MgCd2ZnTe2S2 (Cmm2) by HSE06 hybrid DFT -> energy of mixing from MgCd2ZnTe4 and MgCd2ZnS4 in the P-42m structure 48.17 meV/atom